First-principles data

C4H7AgN2O3 (C222_1, #20) by r2SCAN+rVV10 => electron effective mass m* 4.10 m0
Se4 Si1 Sr2 (P2_1/m, #11) by r2SCAN+rVV10 => electron effective mass m* 0.75 m0